When Cs2Ag2TiS4 (cesium silver titanium sulfide) in P42/mcm is calculated with PBEsol, the ΔH_f is -1.05 eV/atom.
When fluorite-type tin dioxide is calculated with rev-vdW-DF2, the total energy with respect to the C2/c structure is -122.8 meV/atom.
We ran PBE on NbSi5C6 in P3m1 (-1.6% biaxial strain parallel to (0001)) and found that its computed bandgap is 0.00 eV.
We ran PBEsol on InGaAl2N4 in P-42m (+0.8% uniaxial strain along [001]) and found that its average volume per atom is 11.9 A^3/atom.
When Ti2Ni intermetallic in Fd-3m (uniaxially strained by +1.2% along [001]) is calculated with r²SCAN, the electronic density of states near the Fermi level (within about 0.4 eV) is 1.303 states/eV per atom.
When Ru4GePb in P-6 is calculated with PET-OMat-S (machine-learned potential), the average volume per atom is 16.3 A^3/atom.
We ran PET-OMat-S (machine-learned potential) on Na2NiCoAs2 in P-4m2 (-1.5% biaxial strain in the (110) plane) and found that its E(ε) − E(0) is 1.852 meV/atom and its avg. in-plane stress (+ = tension) is -1.105 GPa.
We ran PET-OMAD-S (machine-learned potential) on CaMgSi (calcium magnesium silicide) in P4/nmm and found that its elastic stiffness constant C44 is 37.28 GPa, its Poisson's ratio from the Hill-averaged bulk and shear moduli is 0.192, its polycrystalline P-wave velocity is 6.626 km s⁻¹, its S-wave velocity of the polycrystalline material is 4.093 km s⁻¹ and its Debye temperature Θ_D from the average sound velocity is 474.6 K.
We ran PBEsol on CoPt3Ni4Si8 (cobalt platinum nickel silicide) in Cm (uniaxially strained by -1.5% along [001]) and found that its electronic density of states near the Fermi level (within about 0.4 eV) is 0.275 states/eV per atom, its E(ε) − E(0) is 1.738 meV/atom and its uniaxial stress (+ tensile, − compressive) is -2.750 GPa.
When Ti2TaNbRu4 intermetallic in P4/mmm (+1% biaxial strain parallel to (001)) is calculated with PBEsol, the strain component in the direction normal to (001) is -1.152 %.
We ran PBEsol on Ba2ZrSnO6 in P4/mmm (+1.5% uniaxial strain along [001]) (remark: doubtful) and found that its hole effective mass (harmonic mean over directions) is 1.404 m_0.
When Ta7TiC8 (tantalum titanium carbide) in Pmmm (+1.6% biaxial strain parallel to (001)) is calculated with PBE, the computed bandgap is 0.00 eV.
When tetragonal molybdenum dioxide (optimized at 5 GPa starting from the Pnnm phase) is calculated with PBE, the density is 6.228 g/cm³, the average nearest-neighbor distance is 1.996 angstrom and the minimum nearest-neighbour distance for Mo is 1.996 angstrom. In the lab, MoO2 (P21/c) at ambient pressure shows a density of 6.47 g/cm³ (given as specific gravity).
We ran PBE on RuFe intermetallic in Pm-3m and found that its average volume per atom is 13.0 A^3/atom.
When Sc2O2Se in I4/mmm is calculated with PBE, the lowest q = 0 optical phonon frequency ν_opt (minus sign if imaginary) is -31.24 cm-1.
We ran PET-OMAD-S (machine-learned potential) on Cu3Au-type Ag3Au (at the lattice parameters of Ag3In) and found that its Hill shear modulus is 31.41 GPa, its modulus of elasticity (Hill average) is 84.20 GPa, its elastic stiffness constant C11 is 117.2 GPa, its elastic stiffness constant C12 is 73.35 GPa, its elastic stiffness constant C44 is 39.94 GPa and its Poisson's ratio from the Hill-averaged bulk and shear moduli is 0.341.